Tersoff (force field) run on monoclinic ordered Ge0.25Si0.75 (C2, monoclinic), under biaxial strain of -4.5% in the (001) plane, other dimensions fixed finished: strain energy = 57.34 meV atom⁻¹, half-trace of the in-plane stress tensor (compression negative) = -10.21 GPa
DFT (PBEsol) run on tetragonal LaPd2P2 (I4/mmm, tetragonal), +1.2% (001) biaxial strain finished: out-of-plane strain ε_⊥ for the (001) orientation = -1.264 %